DFT results

the reaction MoCp2Cl2* + AlH3* → MoCp2Cl* + AlH3Cl* on Mo(110) by RPBE//rev-vdW-DF2 (remark: this method puts whole depositions too far uphill; a bond is so stretched that an adsorbate may be little more than its pieces) => ΔE of reaction with adsorbates at infinite separation -2.31 eV
bare Ru(0001), reaction SiH(NMe2)3 → Si(NMe2)3* + H* (SiH(NMe2)3 = tris(dimethylamino)silane) at a full inhibitor layer of (dimethylamino)trimethylsilane (bound by SiMe3(NMe2) → SiC5H14N* + ½ H2; 1.9 per nm²), 1.57 nm² cell by r²SCAN+rVV10 (remark: not checked against measurements; the inhibitors move aside, over an unknown barrier) => energy of the adsorbed products relative to the separated reactants -1.42 eV